First-principles data

orthorhombic MoCoP (Pnma) | DFT-r2SCAN | density of electronic states g(E) within roughly 0.4 eV on either side of the Fermi level: 0.616 states/eV per atom
LiNbO3-type zinc metatitanate, Sn dopant on a Ti site (SnTi), substituted fraction x = 1/8 | DFT-r2SCAN | theoretical widest band gap in the vicinity of the Fermi level: 3.275 eV | theoretical occupied-unoccupied gap: 3.275 eV [experiment: undoped ZnTiO3 (R-3): band gap 3.1 eV]
rhombohedral Zr8C5N3 (R-3m) | DFT (LDA) | density of electronic states g(E) within roughly 0.4 eV on either side of the Fermi level: 0.238 states/eV per atom
TaCo8 (I4/mmm), (110) surface, 10.6 Å film | DFT (LDA) | density of electronic states g(E) within roughly 0.2 eV on either side of the Fermi level: 1.340 states/eV per atom | spin polarization ratio near the Fermi energy: -68.15 % | highest spin magnetic moment among all atomic sites: 1.503 Bohr magnetons
rhombohedral Pd3Zn2Al2(0001) (R-3m), 13.6 Å thick film | DFT-PBEsol | density of electronic states g(E) within roughly 0.2 eV on either side of the Fermi level: 0.346 states/eV per atom
hexagonal Ni2Cu3Al3(10-10) (P-62m), 5.6 Å thick film | DFT-r2SCAN | surface formation energy: 2.0 J/m2
orthorhombic Cd2ZnSSe2(1 1 0) (Cmc2_1), 12.4 Å thick film | DFT-PBEsol | IP: 5.5 eV
triclinic Hf2W2C3 (P-1) | DFT-r2SCAN | volume per atom: 13 Å³ per atom
trigonal InBP2(11-20) (P3m1), 5.4 Å thick film | r²SCAN+SOC (remark: doubtful: it includes the strain energy of another functional's geometry) | surface formation energy: 0.2 J/m2
rhombohedral Ca2Pt3Zn (R-3m), neutral O in an interstitial position (O_i), simulation box of 24 atoms | DFT-PBEsol | density of electronic states g(E) within roughly 0.4 eV on either side of the Fermi level: 0.365 states/eV per atom
rhombohedral TiBiAl2O6 (R3), neutral O vacancy (VO) (site 2 of 2), simulation box of 40 atoms | DFT-r2SCAN | spin polarization ratio near the Fermi energy: 98.46 % | net spin magnetisation per cell: 4 Bohr magnetons | highest spin magnetic moment among all atomic sites: 0.770 Bohr magnetons
cubic KNa2P (Fm-3m) | SCAN+rVV10 | theoretical bandgap: 1.6 eV
LiScIrSb (F-43m), (110) surface, 4.5 Å film | r²SCAN+D3(BJ)-ATM | electron work function: 2.6 eV
monoclinic Ti12Fe3Co (C2/m) | DFT-PBEsol | theoretical bandgap: 0.0 eV
monoclinic Sr2CaPbTe4 (P2/m), neutral Pb vacancy (VPb), simulation box of 32 atoms | DFT-PBEsol (remark: doubtful: the moment doesn't fit the electron count, so bands are partly filled on this k-mesh) | theoretical widest band gap in the vicinity of the Fermi level: 1.838 eV | theoretical occupied-unoccupied gap: 0.000 eV
Y6RuGa2 (P31m), neutral Y vacancy (12-fold site), 27-atom cell | DFT-HSE06 (remark: doubtful: the average over energy may be far from the value at the Fermi level itself, and can even change the other way) | density of electronic states g(E) within roughly 0.4 eV on either side of the Fermi level: 0.741 states/eV per atom
orthorhombic La2OSe2 (Cmc2_1) | DFT-PBEsol (remark: without LO-TO splitting) | highest phonon wavenumber at q = 0 (without LO–TO splitting): 352 cm⁻¹
SrRh2Sn2 (P4/nmm), neutral Rh-on-Sn antisite (4-fold site), 30-atom cell, from the pure elements | r²SCAN+D3(BJ) | defect formation energy: 1.4 eV
LaRhAl2 (Cmcm), (110) surface, 11.8 Å film | DFT-PBEsol | electron work function: 4.3 eV
Ru2CoAl2 (I4/mmm), (001) surface, 21.1 Å film | DFT-r2SCAN | density of electronic states g(E) within roughly 0.2 eV on either side of the Fermi level: 0.367 states/eV per atom | spin polarization ratio near the Fermi energy: -18.18 % | highest spin magnetic moment among all atomic sites: 2.397 Bohr magnetons | μ_orb of the most magnetic element: 0.063 Bohr magnetons
Hf4IrCo3 (R-3m) | DFT-PBEsol | density of electronic states g(E) within roughly 0.4 eV on either side of the Fermi level: 0.924 states/eV per atom | spin polarization ratio near the Fermi energy: -8.50 % | highest spin magnetic moment among all atomic sites: 0.801 Bohr magnetons
monoclinic Mg3Ga2SnO8 (Cm), neutral Ga vacancy (VGa) (site 2 of 2), simulation box of 28 atoms | mBEEF | net spin magnetisation per cell: 3 Bohr magnetons | highest spin magnetic moment among all atomic sites: 0.674 Bohr magnetons
hexagonal CaMgIn(10-10) (P-62m), 20.7 Å thick film | DFT-r2SCAN | surface formation energy: 0.9 J/m2
orthorhombic Au3Al2(1 0 0) (Pnma), 17.9 Å thick film | DFT-HSE06 | electron work function: 4.3 eV
B2 PdIn, Fe dopant on a Pd site (FePd), 12.5% Fe doping | PBEsol+DMFT | largest screened d-shell local moment in the paramagnetic phase: 1.734 Bohr magnetons | maximum instantaneous local moment of a d shell: 2.153 Bohr magnetons
hexagonal TaTiPtAl3 (P6_3mc) | DFT-PBEsol | power reflection coefficient at 589 nm: 54.01 % | index of refraction n for 589 nm light: 3.533 | k at 589 nm: 3.190 | index of refraction n for 193 nm light: 1.660 | k at 193 nm: 2.600
hexagonal YPd6Ga4 (P-6m2), neutral Ga vacancy (VGa) (9-fold site), 33-site supercell, all Δμ = 0 relative to the elemental phases | DFT-HSE06 (remark: doubtful: it includes the strain energy of another functional's geometry) | defect formation energy: 2.4 eV
ordered ZrZnGa0.5Al0.5, (11-20) thin film, thickness of about 8 Å, with substitution of the outermost Al by Mg | DFT-r2SCAN | electron work function: 4.3 eV
monoclinic Cu2HgSnS3Se (Cm), I dopant on a Se site (ISe), substituted fraction x = 1/4 | PET-MAD-S 1.6 (machine-learned potential) | substitution energy E_sub: 0.7 eV
orthorhombic ordered Rb0.5K0.5C (Pnma) | DFT (LDA) | conduction-band effective mass: 1.18 m_e
Sr3NBi (P63/mmc) | DFT-PBEsol | E_form: -0.9 eV atom⁻¹
rhombohedral CrZrCN (R3m), neutral H in an interstitial position (H_i), simulation box of 28 atoms | DFT-r2SCAN (remark: not the ground state) | density of electronic states g(E) within roughly 0.4 eV on either side of the Fermi level: 0.203 states/eV per atom | spin polarization ratio near the Fermi energy: 36.68 % | net spin magnetisation per cell: 19.27 Bohr magnetons | highest spin magnetic moment among all atomic sites: 2.543 Bohr magnetons